orthorhombic ordered Sc2Zn3Si0.5Ge0.5 [Fmm2, #42]; vdW-DF3-opt2 (remark: doubtful: the cell and its end members may not have kept one structure); mixing energy relative to Sc2Zn3Si and Sc2Zn3Ge in the Fmmm structure 0.018 meV/atom